Simulation summary

r2SCAN run on Cr segregating to the (213̄1) twin boundary of hexagonal close-packed Ru, areal solute density 1/0.93 nm⁻² (remark: this method missed its lab check) finished: solute segregation energy to the lowest-energy site from a substitutional site in bulk Ru (negative if bound) = -0.30 eV